r2SCAN with HSE06 band edges run on beta-Si3N4 (P63/m), Ca on Si's site (remark: a further charge may be stable) finished: q_max (stable charge states) = 0.00 e, minimum stable charge q_min = -2 e
CCSD(T)//ωB97X-D3(BJ) run on the gas-phase ion-pair formation e⁻ + In(NMe2) → In⁺ + NMe2⁻ + e⁻ (remark: not checked against measurements) finished: thermodynamic threshold (T = 0 K) = 7.77 eV
r2SCAN+rVV10//rev-vdW-DF2 run on decomposition of chemisorbed or physisorbed CH3C(CH2)NC to surface-bound CH2C(CH2)NC and H on Ni/Si-terminated NiSi(111) (remark: the same calculation in rev-vdW-DF2 missed its lab check; the surface itself rearranges; the barrier may be far too high, as the path may not begin at the reactant's lowest pose) finished: activation energy from the adsorbed reactant = 1.48 eV
rev-vdW-DF2//r2SCAN+rVV10 run on InP(110) slab, initially bare, with H surface coverage of 1.4 atoms per square nanometre, reaction 1/2 H2(g) → H(surface), 1.47 nm² cell (remark: r2SCAN+rVV10 missed its lab check on metals) finished: mean ΔE_rxn from zero up to this coverage = -0.22 eV
ωB97X-D3(BJ) run on gaseous AlCl3(NCMe), name: (acetonitrile)trichloroaluminium finished: zero-point energy = 1.434 eV
PBEsol+SOC + Boltzmann transport run on bcc W(100) capped with a thin melt-quenched Al2O3 layer, layer of 50 atoms per nm², mean of 2 samples, 161 Å² surface cell (remark: the same calculation in r2SCAN missed its lab check; a learned potential made the layer; the bare face reconstructs in this cell) finished: 1 - p (0 for a specular surface) = 0.774, (ρ_film − ρ0)·t/2 for a thick film with two identical surfaces = 15.63 μΩ cm nm
r2SCAN+rVV10 run on single Na atom on freestanding pristine monolayer ZrS2 in the 1T phase (remark: this method missed its lab check) finished: binding strength at the deepest site, measured from the isolated atom (positive if bound) = 2.62 eV, E_f at the lowest-energy site (μ_Na = bulk Na) = -1.49 eV
r2SCAN-D4/SMD//B3LYP-D4 run on aqueous oxidation of the Si-H bond of Si(SiH3)(PH2)(OH)-H (a cluster model of silicon with phosphorus) by HO2⁻, 3 further explicit waters, etchant at 1 mol/L, multistep oxidation (remark: this method missed its lab check; the change with temperature is unreliable) finished: common logarithm of the transition-state theory (TST) rate per bond per second in 1 molar etchant at 80 °C = 8.5
rev-vdW-DF2 run on reaction cyclo[C(CH3)CH2CH2CHCH]* → MeCpH* + H* on Rh(211), MeCpH: 1-methylcyclopentadiene (remark: this method missed its lab check) finished: activation energy from the adsorbed reactant = 0.18 eV
B3LYP-D4/C-PCM run on fourth transition state in the aqueous cleavage of the Si-Sn bond of SiF3-SnH3 (a cluster model of SiGeSn) by water, 3 further explicit waters, in pure water, associative path; at this point: H transfer finished: distance between the central Si and the leaving Sn = 4.329 angstrom, magnitude of the unstable-mode frequency = 1249 cm⁻¹
r2SCAN+rVV10 run on tricarbonyl(1,3-cyclohexadiene)ruthenium adsorbed on hydroxylated monoclinic HfO2(-111), with 2.3 terminal OH and 2.3 bridging OH per nm², coverage 0.76 per nm², intact finished: Bader net charge on the adsorbed molecule or its fragments = 0.00 e, adsorbate-induced shift of the vacuum level = -0.66 eV
r2SCAN meta-GGA run on hexagonal lanthanum oxide (P-3m1), Mn atom occupying a La lattice site (Mn_La), net spin 3 μB at charge +1 and 4 μB at charge 0, in a metastable form at charge +1 (remark: one charge is never the lowest (negative U); may be a broken-symmetry spin state; one vibration describes it poorly; the host also self-traps holes; from an extrapolated curve; such barriers missed their lab check, and real ones can be far lower) finished: classical barrier for hole capture at charge state 0 (configuration-coordinate diagram) = 0.14 eV, ΔEb for h⁺ capture (Marcus), initial charge state 0 = 0.09 eV
rev-vdW-DF2 run on Ru(CH3C(CH)C(CH2)CH3)(CO)3 adsorbed on Ru/Si-terminated CsCl-type RuSi(110) finished: net adsorbate charge (Bader partitioning of the electron density) = -0.52 e, ΔΦ (after minus before adsorption) at one adsorbate per 1.7 nm² = -0.21 eV, highest harmonic vibrational frequency of the adsorbate = 3143 cm⁻¹
r2SCAN meta-GGA run on rutile tin dioxide (P42/mnm), Bi atom occupying a Sn lattice site (Bi_Sn) (remark: this charge state isn't settled) finished: QTAIM charge of the Bi atom with the defect in the +1 charge state = 2.68 e, QTAIM charge of the Bi atom with the defect in the -1 charge state = 2.10 e
HISS run on interstitial H in amorphous InGaZnO4 of low density (5.53 g/cm³), 168-atom sample no. 8, Fermi level at the conduction band minimum, against ½H2 (remark: a learned potential made the glass; not checked against measurements; includes a lasting rearrangement of the glass) finished: defect formation energy at the lowest-energy site (q = -1, OH beside two trapped electrons) = -0.72 eV
RPBE + defect scattering theory run on orthorhombic titanium disilicide (Fddd), off-center substitutional O at the Si site, with a the shortest axis and c the longest (remark: not checked against measurements) finished: average residual resistivity per at.% over crystal directions, dilute limit = 30.7 μΩ cm per at.%